DFT results

rev-vdW-DF2//r2SCAN+rVV10 run on amorphous SiO2 with 4.1 OH per nm², reaction O-H* + SiMe3(NEt2) → O-SiMe2(NEt2)* + CH4 (first ligand exchange), 1.45 nm² cell (remark: r2SCAN+rVV10 missed its lab check on barriers; one patch of a glass that a learned potential made) finished: E_a (relative to the adsorbed state) = 1.42 eV, ΔE‡ measured from the infinitely separated reactants = 0.43 eV, reverse barrier from the adsorbed products = 2.27 eV, ΔE‡_overall, largest rise from any state to a subsequent one, desorption step included = 1.42 eV
ωB97M-V//r2SCAN+rVV10 with a CCSD(T) cluster correction run on otherwise H-covered Si(001)-2×1, reaction SiH2Cl* + H* → SiH2* + HCl(g) (elimination from an adsorbed fragment; the group's Cl leaves with the other site's H, and its Si atom bonds to that site) at neighbouring atoms of two dimers in one row (Si-SiH2Cl and Si-H), 2.36 nm² cell (remark: not checked against measurements) finished: forward barrier from the beginning of the reaction path = 3.24 eV, reverse barrier from the adsorbed products = 1.25 eV, ΔE‡_overall, largest rise from any state to a subsequent one, desorption step included = 3.24 eV